At the r2SCAN level, antiperovskite Ca3PbO (space group Pm-3m) shows a calculated electronic gap between occupied and empty levels of 0.195 eV.

According to MACE-MPA-0 (machine-learned potential), the tetragonal Mg2ZnO3 (001) surface (space group I4/mmm) (6.3 Å slab) has a surface energy of 0.79 J m-2.

According to MACE-MPA-0 (machine-learned potential), tetragonal Pb4TeSSe2 (space group I4/mmm) has a bulk modulus K of 43 GPa.

According to PBE, tetragonal Ta2Ga3 (space group P4/m) has an atomic volume of 16.6 Å^3/atom.

According to r2SCAN, the orthorhombic NiPtGeSi (100) surface (space group Pmn2_1) (3.6 Å slab) has a vacuum work function of 5.00 eV.

According to r2SCAN+rVV10, a titanium-for-nickel substitution (site 5 of 8) in monoclinic ordered Ni2Ge0.25Si0.75 (space group Pm) (site fraction 1/16) (remark: doubtful: it includes the strain energy of another functional's geometry) has a substitution energy E_sub of 0.47 eV.

At the MACE-MPA-0 (machine-learned potential) level, a neutral zirconium-on-titanium antisite defect (site 1 of 2) in monoclinic HfZrTi2O8 (space group Pm) (pure-element reservoirs, 24-atom supercell) (remark: doubtful) shows an E_f of -0.62 eV.

At the PBEsol level, the orthorhombic ruthenium ditelluride (010) surface (16.0 Å slab) shows a vacuum work function of 4.59 eV.

According to rSCAN, hexagonal LaThIr6B4 (space group P6/mmm) (remark: doubtful: it includes the strain energy of another functional's geometry) has an E_form of -0.73 eV/atom.

According to r2SCAN, the monoclinic Al6As5P (010) surface (space group Cm) (6.0 Å slab) has an electron affinity χ of 4.98 eV.

At the HSE06 level, a two-dimensional crystal of rhombohedral titanium tribromide (space group R-3) (2 monolayers) shows a net magnetization of 0.25 μB per atom.

At the PBE level, the (110) surface of TaMoCo2 (space group Pmmm) (8.6 Å film) shows a vacuum work function of 4.39 eV.

At the LDA level, the tetragonal GeTiO4 (100) surface (space group P-42_1m) (4.6 Å slab) shows an electron affinity χ of 5.48 eV.

At the PBE level, a neutral gallium-site vacancy in CuAu-ordered GaAs0.5Sb0.5 (calculated in a cell of 32 atoms) shows a calculated electronic gap between occupied and empty levels of 0.000 eV.

According to PBEsol, Ga3Al2PSb2As2 (space group Cm) has a harmonic mean of the directional hole effective masses of 0.265 m0.

At the r2SCAN+rVV10 level, a neutral sulfur-site vacancy in trigonal WMoSTe3 (space group P3m1) (calculated in a cell of 24 atoms) (remark: doubtful) shows a total magnetic moment per cell of 0.125 μB and a largest single-site spin moment (m_max) of 0.045 μB.

At the optB86b-vdW level, cubic PdSeS (space group P2_13) shows an average DOS within approximately ±0.4 eV of the Fermi level of 0.562 states/eV per atom.

According to PET-OMat-S (machine-learned potential), the trigonal tellurium (0001) surface (space group P3_121) (11.9 Å slab) has a surface energy of 0.33 J m-2.

According to PBE, Mn substituting for Co in NbCo2 (space group I41/amd) (under -1% of biaxial strain in the (001) plane, 6.25% Mn) has an average DOS within approximately ±0.4 eV of the Fermi level of 1.513 states/eV per atom, a spin polarisation of the electronic states near the Fermi level of -3.37 %, a total magnetic moment per cell of 4.058 μB and a largest single-site spin moment (m_max) of 1.542 μB.

According to PBE, trigonal ScIn2Al3N6 (space group P3m1) has an E_form of -0.81 eV/atom.

According to WC, a neutral interstitial lithium atom in orthorhombic Na6Cl5I (space group Cmmm) (calculated in a cell of 24 atoms) has a calculated maximum bandgap in the neighbourhood of the Fermi energy of 4.331 eV and a calculated electronic gap between occupied and empty levels of 0.000 eV.

According to PBE, the (010) surface of SrGa2Al2 (space group Imm2) (8.9 Å film) has a calculated bandgap of 0.00 eV.

At the PBEsol level, the monoclinic AlBNAs (010) surface (space group Cm) (5.3 Å slab) shows a surface energy of 0.63 J m-2.

According to WC, the rock salt tin selenide (001) surface (space group Fm-3m) (6.0 Å slab) (remark: doubtful: it includes the strain energy of another functional's geometry) has a surface energy of 0.16 J m-2.